## AcCl3 (space group P63/m, #176), sulfur-for-chlorine substitution, in the growth that favours it most
r2SCAN+rVV10 with HSE06 band edges results
defect formation enthalpy with the Fermi energy at midgap: 0.78 eV